Calculated properties

Q: What does AM05 give for Ti2PdNi3Al2 (P-4m2)?
A: The average DOS within approximately ±0.2 eV of the Fermi level is 0.835 states/eV per atom.

Q: What does HSE12s give for Ta2MoN3 (R32)?
A: The volume is 10 Å³ per atom.